First-principles data

At the DFT-PBEsol level, a sheet of ReSSe (remark: doubtful) shows a vacuum work function of 4.32 eV. At the RPBE level, a sheet of Ge2PbC3 (+1.2% biaxial strain in its plane) (remark: doubtful) shows a vacuum work function of 4.00 eV. At the DFT (LDA) level, a two-dimensional (2D) nanosheet of PdTa2S5 (palladium tantalum sulfide) shows a vacuum work function of 5.82 eV. At the DFT-r2SCAN level, a two-dimensional (2D) nanosheet of Sn2VSe6 (tin vanadium selenide) (biaxially strained in plane by +3%) shows a vacuum work function of 6.09 eV. According to DFT (LDA), a sheet of HfSTe has a vacuum work function of 4.99 eV. According to WC, a two-dimensional (2D) nanosheet of HfNbSe4 (hafnium niobium selenide) has a vacuum work function of 5.07 eV. At the DFT-PBEsol level, a two-dimensional (2D) nanosheet of ordered TiTe1.5S0.5 shows a vacuum work function of 5.04 eV. According to DFT-PBEsol, a two-dimensional (2D) nanosheet of VOBr has a vacuum work function of 4.93 eV. According to DFT (LDA), a sheet of MoSnS2Se2 has a vacuum work function of 5.55 eV. According to DFT (LDA), a two-dimensional (2D) nanosheet of TiReS4 (titanium rhenium sulfide) has a vacuum work function of 6.07 eV. According to rSCAN, a two-dimensional (2D) nanosheet of YCl (yttrium chloride) (biaxially strained in plane by -1.2%) has a vacuum work function of 4.66 eV. According to DFT-PBEsol, a two-dimensional (2D) nanosheet of TiTe2 (titanium telluride) has a vacuum work function of 5.23 eV.